Simulation summary

Task: estimate the LDA result for polar orthorhombic (Pca21) HfO2 with Sc on 12.5% of the cation sites and compensating vacancies on 3.12% of the O sites ((001) film at 0% biaxial strain, one quasi-random Hf28Sc4O62 cell, uniform polarization reversal through the tetragonal structure) (remark: not checked against measurements; the tetragonal structure is distorted).
Answer: switching barrier 54.1 meV per formula unit, energy of the reversed state relative to the start, with the dopants left in place 24.7 meV per formula unit and spontaneous polarization (half the charge switched along c) 45.2 μC/cm²

Q: What does HSE06 ΔSCF on r²SCAN geometries give for an In atom (neighbours O at 2.06, 2.06, 2.07 and 2.17 Å; nearest metal Ga at 3.15 Å; 2.32 Å from the defect) at an O vacancy (charge +2; the missing O was bonded to 2 In and 1 Ga; nearest metals Ga at 2.0 Å, In at 2.3 Å, In at 2.6 Å, Ga at 2.9 Å and Ga at 3.7 Å) in amorphous In-Ga-O with In:Ga = 2:1 (remark: not checked against measurements; a learned potential made the glass; without the cell's charged background, about 0.2 eV higher per unit of positive charge)?
A: The core-level In 3d binding-energy shift (relative to its element's mean in the defect-free film) is 0.72 eV.

Task: estimate the B2GP-PLYP-D3(BJ)//ωB97X-D3(BJ) result for gaseous Zr(OMe)4(SMe2) (name: (dimethyl sulfide)tetramethoxozirconium) (remark: not checked against measurements; more diffuse functions might bind the anion more; the ion is at best metastable).
Answer: adiabatic electron affinity -0.62 eV and anion vertical detachment energy 0.18 eV

Task: estimate the HSE06 + one-dimensional multiphonon theory result for the carbon-vacancy pair (C_N–Vac_Al) in AlN (aluminum nitride) (μ_tot(q = +2) = 0 μB, μ_tot(q = +1) = 1 μB) (remark: it has rearranged away from the named sites; the same atoms are lower as another defect; one charge is never the lowest (negative U); an unsure charge correction; such values missed their lab check badly, and real capture can be far faster).
Answer: direct multiphonon capture cross-section at 300 K (hole capture at charge +1) 1.5e-23 cm², direct multiphonon capture cross-section at 150 K (hole capture at charge +1) 1.2e-24 cm², direct multiphonon capture cross-section at 450 K (hole capture at charge +1) 9.3e-23 cm², direct multiphonon capture coefficient at 300 K (hole capture at charge +1) 1.4e-16 cm³/s and activation energy of the capture cross-section near 300 K (hole capture at charge +1) 0.10 eV

Q: What does rev-vdW-DF2//r²SCAN+rVV10 give for the reaction H(g) → H(surface) on 4H-SiC(000-1), with one H on each top C atom, after adsorbing 4.1 H per nm² (0.98 nm² cell) (remark: r2SCAN+rVV10 missed its lab check on metals; a rebuilt layer, which a real surface needn't reach; on the hexagonally stacked one of this polytype's two terraces)?
A: The mean reaction energy (from zero up to this coverage) is -2.07 eV.

Q: What does HSE06 on r²SCAN geometries give for an O atom (bonded to 4 In; 3.11 Å from the defect) at interstitial H (charge +1; as a hydroxyl; nearest metals In at 2.6 Å, In at 2.7 Å, In at 2.8 Å, In at 2.9 Å and In at 3.1 Å) in amorphous In-Zn oxide (In:Zn = 5:1) (remark: such values missed their lab check; a learned potential made the glass)?
A: The quadrupole coupling C_Q of ¹⁷O is 1.21 MHz.

Task: estimate the HSE06 result for an O vacancy near the interface of HfO2 on Ge(001) (3.4 Å into the amorphous HfO2 from interface 1, the upper (001) face of Ge against HfO2, at a site bonded to 3 Hf, Fermi level at the VBM of Ge, against O2 molecules) (remark: one site in one model; includes a wider rearrangement of the stack; the defect moves or rebonds away from this site; not checked against measurements).
Answer: formation energy (charge 0) 2.77 eV

Task: estimate the ωB97X-V result for gaseous W(N(CH3)2)(CH3)5.
Answer: dipole moment 3.01 D

Task: estimate the LAK ΔSCF on r²SCAN geometries result for an O atom (neighbours In at 2.19 Å (which has 5 O), In at 2.25 Å (5 O), In at 2.29 Å (5 O), In at 2.32 Å (6 O); 1.68 Å from the defect) at an O vacancy (charge +2; the missing O was bonded to 4 In; nearest metals In at 2.0 Å, In at 2.3 Å, In at 2.5 Å, In at 2.6 Å and In at 3.1 Å) in amorphous mixed oxide of indium, gallium and zinc in the atomic proportions 4:1:1 (remark: not checked against measurements; a learned potential made the glass; includes a lasting rearrangement of the glass; without the cell's charged background, about 0.2 eV higher per unit of positive charge).
Answer: core-level O 1s binding-energy shift (relative to its element's mean in the defect-free film) 0.13 eV

Q: What does r²SCAN+rVV10//rev-vdW-DF2 give for the reaction AlBr2I* → AlBr2* + I* on Al-terminated D023-ZrAl3(110) (remark: this method puts whole depositions too far uphill)?
A: The reaction energy (each species adsorbed separately) is -0.14 eV.

Q: What does r2SCAN give for an O atom (bonded to 2 Ga and 1 Zn; 2.97 Å from the defect) at an O vacancy (charge 0; the missing O was bonded to 1 Ga and 3 Zn; nearest metals Ga at 1.6 Å, Zn at 1.6 Å, Zn at 2.1 Å, Zn at 2.4 Å and Ga at 3.4 Å) in amorphous mixed oxide of indium, gallium and zinc in the atomic proportions 1:3:6 (remark: such values missed their lab check; a learned potential made the glass)?
A: The quadrupole coupling C_Q of ¹⁷O is 4.97 MHz and the field-gradient asymmetry η is 0.45.

Task: estimate the RPBE on r²SCAN geometries result for W substituting for Hf at the I2 intrinsic stacking fault on (0001) in hexagonal Hf (hafnium) in P63/mmc (remark: not checked against measurements; a lower structure may be missing).
Answer: segregation energy (on the site nearest the fault plane, negative if bound) -0.211 eV

Q: What does rev-vdW-DF2//r²SCAN+rVV10 give for the etch step (*N)2(*NH)Si(NH2) + HF(g) + NH3(g) → (*N)(*NH)SiF(NH2) + *NH + NH3(g) (HF breaking the Si-N back bond (to *N), with NH3 as the proton's relay) on a-Si3N4 surface at coverages of 4.3 nm⁻² for NH2 and 4.3 nm⁻² for NH (reacting Si initially has N nearest neighbors at 1.71, 1.71, 1.81 and 1.85 Å and loses its bond to the one at 1.81 Å, 1.16 nm² cell) (remark: not checked against measurements; its edge-sharing tetrahedra may be unusually reactive; one patch of a glass that a learned potential made; one site of one small amorphous model; the surface is metastable, as it has a lower form)?
A: The reaction energy (from the separated reactants to the separated products) is 0.29 eV and the reaction energy (from the separated reactants to the adsorbed products, before desorption) is -0.26 eV.

Task: estimate the PBEsol result for the band of the rock of CH3 bonded to Al (the lower in wavenumber of 2 such; one mode per cell) at the reacting site after the step AlMe2* → AlMe* + Me* (earlier: AlMe3 monomer dissociates at its bond to Me) on a-InGaZnO4, bare surface (simulation cell of 1.2 nm²) (remark: not checked against measurements; one small patch, and a learned potential made the glass; the product may have lower forms; rough, from few k-points).
Answer: infrared intensity (per cell, summed over both in-plane directions) 90 km/mol

Task: estimate the r2SCAN result for La on Zr's site next to Sc on Hf's site in HfZrO4 in Pc (polar orthorhombic phase, Hf and Zr in alternate (001) planes, charge 0).
Answer: Bader charge of O (one atom 3.0 Å from the defect's centre) -1.33 e, Bader charge of O (one atom 3.2 Å from the defect's centre) -1.34 e, Bader charge of Zr (one atom 3.4 Å from the defect's centre) 2.65 e, Bader charge of O (mean over 2 atoms 3.6 Å from the defect's centre) -1.32 e, Bader charge of O (one atom 3.7 Å from the defect's centre) -1.34 e and Bader charge of O (one atom 3.8 Å from the defect's centre) -1.35 e

Task: estimate the PBE0-D3(BJ)/SMD//B3LYP-D4 result for SiF3-OH + H2O (H3PO4-assisted) in water, Si-O bond cleavage (3 additional explicit water molecules, 1 M etchant, associative mechanism) (remark: this method missed its lab check; the change with temperature is unreliable).
Answer: log10 of the Eyring rate per bond in s⁻¹ (80 °C, 1 mol/L of etchant) 5.7 and log10 of the Eyring rate per bond in s⁻¹ (160 °C, 1 mol/L of etchant) 5.1